We ran PBEsol on a thin (101)-oriented layer of GeZr2 (around 10 angstroms thick, outermost germanium swapped out for aluminum) and found that its work function is 3.7 eV.
We ran vdW-DF-cx on a thin (010)-oriented layer of Ir5Mn (around 11 angstroms thick, outermost iridium swapped out for rhodium) and found that its work function is 4.8 eV.
When vanadium replacing tantalum (13-fold site) in a sheet of STa2 (6.25% V-doped) is calculated with vdW-DF3-opt2 (remark: doubtful), the work function is 4.2 eV.
We ran PBEsol on a thin (10-11)-oriented layer of B2Mg (around 11 angstroms thick, outermost magnesium swapped out for scandium) and found that its work function is 3.8 eV.
When a thin (100)-oriented layer of C5Hf4Ti (thickness ≈ 7 Å, indexed as {310} in the underlying cubic cell, Si substituted for the outermost C) is calculated with HSE06, the work function is 3.7 eV.
We ran LDA on the (100) surface plane of InMgNi in Pnma (12.8 Å thin film) and found that its work function is 4.0 eV.
When the (101) surface plane of Ir2PtTi3 in P4/mmm (11.1 Å thin film) is calculated with r2SCAN, the work function is 4.2 eV.
We ran r2SCAN on the (110) surface plane of CoRh4 in I4/m (8.3 Å thin film) and found that its work function is 4.5 eV.
When the (110) surface plane of MoNiPdPt in P4mm (3.8 Å thin film) is calculated with r2SCAN, the work function is 4.8 eV.
We ran HSE06 on the (110) surface plane of Al2Co3Cu in P4mm (5.9 Å thin film) and found that its work function is 4.5 eV.
We ran HSE06+D3(BJ) on a sheet of HfNb2Te6 in C2/m (1 layer) and found that its work function is 4.9 eV.
We ran r2SCAN on the (11-20) surface of Nb2CN in P63/mmc (7.8 Å film) and found that its work function is 3.6 eV.
We ran HSE06 on the (10-10) surface of FeCoNi2 in P-3m1 (6.4 Å film) and found that its work function is 5.0 eV.
We ran r2SCAN+D3(BJ) on a sheet of AgC2S2O6F6 in P-1 (2 layers) and found that its work function is 7.1 eV.
We ran LDA on the (110) surface of Y2Ni3 in Cmce (4.4 Å film) and found that its work function is 3.4 eV.
When the (010) surface plane of Ni2Si2Y3 in Immm (6.1 Å thin film) is calculated with r2SCAN, the work function is 3.7 eV.
We ran r2SCAN on the (110) surface plane of Ag5CaLa4 in P4/mmm (7.8 Å thin film) and found that its work function is 2.9 eV.
We ran r2SCAN on the (100) surface of D022 TaNi3 in I4/mmm (7.2 Å film) and found that its work function is 4.7 eV.
When the (11-20) surface of SrNiCuSi in P-6m2 (6.1 Å film) is calculated with PBEsol, the work function is 3.4 eV.
We ran r2SCAN+SOC on the (110) surface plane of MoNbW2 in F-43m (6.7 Å thin film) and found that its work function is 4.7 eV.
We ran r2SCAN on the (110) surface of W2PtPd3 in Pmm2 (4.5 Å film) and found that its work function is 5.0 eV.
When the (100) surface plane of Fe4Ge2Y in P42/mnm (10.7 Å thin film) is calculated with HSE06 (remark: doubtful), the work function is 4.5 eV.
When the (001) surface plane of GeNiV in P21/m (13.4 Å thin film) is calculated with PBEsol, the work function is 4.5 eV.
When the (11-20) surface plane of AsNTi2 in R3m (4.7 Å thin film) is calculated with PBEsol, the work function is 4.1 eV.
When a thin (100)-oriented layer of CoPt2Zr (thickness ≈ 8 Å, indexed as {110} in the underlying tetragonal cell, Ni substituted for the outermost Co) is calculated with PBEsol, the work function is 4.4 eV.
We ran HSEsol on the (110) surface of TiV2 in I4/mmm (6.4 Å film) and found that its work function is 4.8 eV.
When the (11-20) surface of BaLa2Co in P-3m1 (10.1 Å film) is calculated with r2SCAN+rVV10, the work function is 2.7 eV.
We ran HSE06 on the (100) surface plane of BaCuIr in C2/m (10.6 Å thin film) and found that its work function is 2.3 eV.
When the (11-20) surface of Ta3Cu2Al3 in P3m1 (10.9 Å film) is calculated with PBEsol, the work function is 4.5 eV.
When the (100) surface plane of NiRuW2 in I4/mmm (7.6 Å thin film) is calculated with r2SCAN+rVV10, the work function is 4.7 eV.
When the (0001) surface plane of Al3Mg3Zn in P63/m (11.7 Å thin film) is calculated with vdW-DF2, the work function is 3.9 eV.
We ran PBEsol+SOC on the (100) surface plane of Fe2NiPt in I4/mmm (3.6 Å thin film) and found that its work function is 4.8 eV.